Simulation summary

bare (0001)-oriented ruthenium surface, Ru atom (in C9H9O3Ru; bonded to 7 C) of the adsorbed product of the step Ru(dmbd)(CO)3 → C9H9O3Ru* + H* (Ru(dmbd)(CO)3 dissociates at a C-H bond of one of the diene's methyls; dmbd = 2,3-dimethylbutadiene), θ = 0.99 nm⁻²
functional: r2SCAN ΔSCF on r2SCAN+rVV10 geometries
remark: its lab check passed, but had no case like this; the product may have lower forms; less sure for a transition metal in a compound
Ru 3d5/2 CLS in the initial-state approximation, relative to the substrate peak: 0.60 eV

clean β-Si$_3$N$_4$(0001) slab, Ru atom (bonded to H and 9 C, and to Si of the surface) of intact adsorbed RuCp2, θ = 0.67 nm⁻²
functional: r2SCAN ΔSCF on r2SCAN+rVV10 geometries
remark: not checked against measurements; the surface is metastable, as it has a lower form; partly dissociated, with a bond stretched by over 18%; less sure for a transition metal in a compound
initial-state part of the Ru 3d5/2 shift (relative to Ru bonded to 10 C in gaseous RuCp2): 3.21 eV